Calculated properties

We ran r²SCAN-D4//ωB97X-D3(BJ) on the gas-phase dissociative electron attachment e⁻ + CF3O → COF2 + F⁻ (parent molecule: trifluoromethoxy radical) (remark: not checked against measurements) and found that its thermodynamic threshold (T = 0 K) is -2.06 eV.
We ran r²SCAN-D4//ωB97X-D3(BJ) on gaseous InH2I (name: dihydridoiodoindium) (remark: not checked against measurements) and found that its vertical ionisation energy (VIE) is 9.23 eV, its IE_ad is 8.96 eV and its adiabatic electron affinity (EA_a) is 1.31 eV.
We ran HISS + transition-state theory with a kT/h prefactor on a regular Si-Si bond near the nitrided SiO2/Si(001) interface (1.2 Å into the Si from interface 1, total charge 0, reaction: Si-Si + H2S → Si-SH + H-Si) (remark: one path at one site in one model; not checked against measurements) and found that its lg(kf/s⁻¹), ZPE-corrected, at 125 °C is -13.3, its lg(kf/s⁻¹), ZPE-corrected, at 400 °C is -2.4, its base-10 logarithm of the reverse rate constant (s⁻¹) including zero-point energy at 125 °C is -0.9 and its base-10 logarithm of the reverse rate constant (s⁻¹) including zero-point energy at 400 °C is 5.0.
We ran r²SCAN ΔSCF on an O atom (neighbours Zn at 1.99 Å (which has 4 O), In at 2.13 Å (5 O), In at 2.15 Å (5 O), In at 2.19 Å (5 O); 2.43 Å from the defect) at an O vacancy holding one H (charge +1; as H on metal; the missing O was bonded to 3 In and 1 Zn; nearest metals In at 2.0 Å, In at 2.4 Å, In at 2.5 Å, Zn at 2.9 Å and In at 3.4 Å) in amorphous multicomponent oxide with In, Ga and Zn cations in a mole ratio of 5:1:3 (remark: not checked against measurements; a learned potential made the glass; the structure isn't a minimum in HSE06; without the cell's charged background, about 0.2 eV higher per unit of positive charge) and found that its O 1s binding energy relative to the average for oxygen in the defect-free film is 0.18 eV.
When the reaction Si(GeH3)F2-H + F⁻ (Si-H cleavage, aqueous, SiGe cluster model) (3 additional explicit H₂O, etchant at 1 mol L⁻¹, associative reaction path) is calculated with r²SCAN-D4/SMD//B3LYP-D4 (remark: this method missed its lab check; the change with temperature is unreliable), the log₁₀(k_TST/s⁻¹) per bond (80 °C, [etchant] = 1 M) is 2.9.
We ran HSE on a Si vacancy with added 4 H near the interface of nitrided SiO2 on 4H-SiC(11-20) (2.2 Å on the 4H-SiC side of interface 1) (remark: one site in one model; a nearby site is lower; a lower state of another sort isn't counted; not checked against measurements) and found that its binding energy (positive if bound) relative to 4 free H atoms (Fermi level at the CBM of 4H-SiC) is 14.06 eV.
When N at the O position (NO) in polar orthorhombic ZrO2 (at the 4a Wyckoff position with 3 Zr + 1 O neighbours, average distance 2.23 Å) is calculated with r²SCAN with HSE06 band edges (remark: the host's gap may be too narrow; this method missed its lab check), the (-/0) acceptor level above the valence band is 2.21 eV and the (-/0) acceptor level below the conduction band is 3.29 eV.
When I atom transfer from adsorbed SiI4 to the Si-terminated CoSi2(111) surface, leaving SiI3* is calculated with r²SCAN+rVV10//rev-vdW-DF2 (remark: not checked against measurements), the ΔrE for separately adsorbed species is -1.77 eV.
When O bound to the Al vacancy in Ni3Al [No. 221] is calculated with r²SCAN (remark: not checked against measurements; run without spin, though r2SCAN would give the crystal moments), the log₁₀ cv for 50% O trapping at 100 °C (cv in vacancies per host atom) is -16.1, the log₁₀ cv for 50% O trapping at 400 °C (cv in vacancies per host atom) is -9.3 and the log₁₀ cv for 50% O trapping at 800 °C (cv in vacancies per host atom) is -6.2.
When the surface reaction CH2CHCH2* + O* ⟶ CH2CHCH* + OH* on the Mo(110) slab is calculated with optB88-vdW//rev-vdW-DF2 (remark: the same calculation in rev-vdW-DF2 missed its lab check), the activation energy relative to the separately adsorbed reactants is 1.43 eV.
When H migration by the interstitial mechanism in diamond cubic Si [Fd-3m] (path: the lowest for long-range travel, charge +1) is calculated with r²SCAN, the activation barrier for hopping is 0.48 eV.
We ran r²SCAN+rVV10//rev-vdW-DF2 on CoH(PF2)(PF3)* → CoH(PF3)* + PF2* on Al/Co-terminated CoAl(110) (remark: this method puts whole depositions too far uphill; a ligand is bound by another atom than usual; the energy of spin polarization is rev-vdW-DF2's; the program warned about an electronic state; the slab's lower magnetic state isn't used) and found that its ΔrE for separately adsorbed species is 0.05 eV.